First-principles data

HSE06-D3(BJ)//r2SCAN+rVV10 with a CCSD(T) cluster correction predicts that the etch step (*O)3GeF + HCl(g) → (*O)2GeClF + *OH (HCl breaking the Ge-O back bond; Ge in place of the reacting Si atom) on single-silanol-terminated (101) surface of α-cristobalite SiO₂ with a hydroxyl density of 4.9 nm⁻² (1.63 nm² surface cell) (remark: r2SCAN+rVV10 missed its lab check on barriers) has an Ea (from the adsorbed state) of 1.14 eV, a relative TS energy (separated reactants = 0) of 0.86 eV, an Ea,rev of 0.69 eV and an overall reaction barrier, taken as the greatest climb from any state to one after it of 1.14 eV. r2SCAN+rVV10 predicts that the reaction BuSH → SBu* + H* (by S-H scission; BuSH = butanethiol) on cobalt (0001) with 100% of its fcc hollows filled by adsorbed H (0.84 nm² supercell) (remark: this method missed its lab check on barriers) has an activation barrier relative to the adsorbed state of 0.81 eV and an ETS − E(separated reactants) of 0.23 eV.